First-principles data

SnS2 on MgPSe3 was studied in r2SCAN+rVV10 with HSE06 band edges, where its barrier height for electrons going from MgPSe3 to SnS2 equals -1.36 eV.

Within r2SCAN+rVV10 with HSE06 band edges, the PtSe2/PtSTe vdW heterojunction is found to have a barrier height for electrons going from PtSTe to PtSe2 of -0.148 eV.

the Bi2Te3/GaS vdW heterojunction was studied in r2SCAN+rVV10 with HSE06 band edges, where its barrier height for electrons going from GaS to Bi2Te3 equals -1.47 eV.

Within r2SCAN+rVV10 with HSE06 band edges, the YOBr/SnS vdW heterojunction is found to have a barrier height for electrons going from SnS to YOBr of 0.754 eV.

the SnSe2/ZnPS3 vdW heterojunction was studied in r2SCAN+rVV10 with HSE06 band edges, where its barrier height for electrons going from ZnPS3 to SnSe2 equals -1.76 eV.

the MoSi2N4/MoSeS vdW heterojunction was studied in r2SCAN+rVV10 with HSE06 band edges, where its barrier height for electrons going from MoSeS to MoSi2N4 equals 0.765 eV.

the MoS2/WSSe vdW heterojunction was studied in r2SCAN+rVV10 with HSE06 band edges, where its barrier height for electrons going from WSSe to MoS2 equals -0.809 eV.

Within r2SCAN+rVV10 with HSE06 band edges, the phosphorene/Cu2WS4 vdW heterojunction is found to have a barrier height for electrons going from Cu2WS4 to phosphorene of 0.0164 eV.

Within r2SCAN+rVV10 with HSE06 band edges, the GaSe/WSTe vdW heterojunction is found to have a barrier height for electrons going from WSTe to GaSe of -0.338 eV.

the SnO/Mo0.25W0.75Se2 vdW heterojunction was studied in r2SCAN+rVV10 with HSE06 band edges, where its barrier height for electrons going from Mo0.25W0.75Se2 to SnO equals 1.40 eV.

Within r2SCAN+rVV10 with HSE06 band edges, the LaOI/BiOBr vdW heterojunction is found to have a barrier height for electrons going from BiOBr to LaOI of 2.38 eV.

SnSe2 on Mo0.5W0.5Te2 was studied in r2SCAN+rVV10 with HSE06 band edges (remark: unreliable, as it has next to no gap), where its barrier height for electrons going from Mo0.5W0.5Te2 to SnSe2 equals -1.08 eV.

Within r2SCAN+rVV10 with HSE06 band edges, the ScOBr/ZrSeS vdW heterojunction is found to have a barrier height for electrons going from ZrSeS to ScOBr of 1.63 eV.

the GaGeTe/BiOBr vdW heterojunction was studied in r2SCAN+rVV10 with HSE06 band edges, where its barrier height for electrons going from BiOBr to GaGeTe equals 1.09 eV.

the HfSe2/PtTeSe vdW heterojunction was studied in r2SCAN+rVV10 with HSE06 band edges, where its barrier height for electrons going from PtTeSe to HfSe2 equals -0.222 eV.

Within r2SCAN+rVV10 with HSE06 band edges, the ScOBr/WSTe vdW heterojunction is found to have a barrier height for electrons going from WSTe to ScOBr of -0.344 eV.

Within r2SCAN+rVV10 with HSE06 band edges, the CaFI/ZrSSe vdW heterojunction is found to have a barrier height for electrons going from ZrSSe to CaFI of 3.16 eV.

the In2Se3-tet/PtSeS vdW heterojunction was studied in r2SCAN+rVV10 with HSE06 band edges, where its barrier height for electrons going from PtSeS to In2Se3-tet equals 0.554 eV.

Within r2SCAN+rVV10 with HSE06 band edges, the WS2/HfSe2 vdW heterojunction is found to have a barrier height for electrons going from HfSe2 to WS2 of 0.931 eV.

the MoSSe/WTeSe vdW heterojunction was studied in r2SCAN+rVV10 with HSE06 band edges, where its barrier height for electrons going from WTeSe to MoSSe equals 0.249 eV.

Within r2SCAN+rVV10 with HSE06 band edges, the WSi2N4/CdPSe3 vdW heterojunction is found to have a barrier height for electrons going from CdPSe3 to WSi2N4 of 0.879 eV.

the CaFI/Mo0.25W0.75Te2 vdW heterojunction was studied in r2SCAN+rVV10 with HSE06 band edges, where its barrier height for electrons going from Mo0.25W0.75Te2 to CaFI equals 1.76 eV.

the BiOCl/MoO3 vdW heterojunction was studied in r2SCAN+rVV10 with HSE06 band edges, where its barrier height for electrons going from MoO3 to BiOCl equals 1.91 eV.

Within r2SCAN+rVV10 with HSE06 band edges, the Mo0.5W0.5Se2/WSTe vdW heterojunction is found to have a barrier height for electrons going from WSTe to Mo0.5W0.5Se2 of -0.630 eV.

the Ca(OH)2/GeSe vdW heterojunction was studied in r2SCAN+rVV10 with HSE06 band edges, where its barrier height for electrons going from GeSe to Ca(OH)2 equals 2.06 eV.

Within r2SCAN+rVV10 with HSE06 band edges, Mo0.5W0.5Se2 on SnS2 is found to have a barrier height for electrons going from SnS2 to Mo0.5W0.5Se2 of 1.21 eV.

the BiClTe/PtS2 vdW heterojunction was studied in r2SCAN+rVV10 with HSE06 band edges, where its barrier height for electrons going from PtS2 to BiClTe equals -0.219 eV.

Within r2SCAN+rVV10 with HSE06 band edges, the ZrS2/MoTe2 vdW heterojunction (remark: unreliable, as it has next to no gap) is found to have a barrier height for electrons going from MoTe2 to ZrS2 of -1.12 eV.

the InSe/HfS3 vdW heterojunction was studied in r2SCAN+rVV10 with HSE06 band edges, where its barrier height for electrons going from HfS3 to InSe equals 0.529 eV.

Within r2SCAN+rVV10 with HSE06 band edges, the HfS2/ZrSSe vdW heterojunction is found to have a barrier height for electrons going from ZrSSe to HfS2 of 0.0821 eV.

the WSe2/PtS2 vdW heterojunction was studied in r2SCAN+rVV10 with HSE06 band edges, where its barrier height for electrons going from PtS2 to WSe2 equals 0.727 eV.

the MoS2/MoTeS vdW heterojunction was studied in r2SCAN+rVV10 with HSE06 band edges, where its barrier height for electrons going from MoTeS to MoS2 equals 0.572 eV.